A neutral Sb atom on As's site in clean GaAs(001)-c(4×4)β, strained by +3.0% in its plane (cell cross-section 1.35 nm² parallel to the surface) was studied in RPBE//r2SCAN+rVV10 (remark: r2SCAN+rVV10 missed its lab check), where its segregation energy from the eighth atomic layer to the top atomic layer (negative if favourable) equals -0.66 eV, its segregation energy from the eighth atomic layer to the second atomic layer (a fourfold site next to two anions) (negative if favourable) equals -0.31 eV, its segregation energy from the eighth atomic layer to the second atomic layer (a threefold site next to one anion) (negative if favourable) equals -0.39 eV, its segregation energy from the eighth atomic layer to the fourth atomic layer (negative if favourable) equals -0.17 eV and its segregation energy from the eighth atomic layer to the sixth atomic layer (negative if favourable) equals 0.02 eV.
Within RPBE//r2SCAN+rVV10, a neutral As atom on C's site in (111) diamond surface with H coverage (cell cross-section 0.88 nm² parallel to the surface) (remark: r2SCAN+rVV10 missed its lab check; a carrier lies partly on the slab's underside; includes a rearrangement of the surface; its electronic state is in doubt; other bonds change too) is found to have a segregation energy from the eighth atomic layer to the top atomic layer (negative if favourable) of -3.77 eV.